DFT results

HSE06 hybrid DFT gives ScAlPAs (space group Cm) an E_form of -0.84 eV per atom.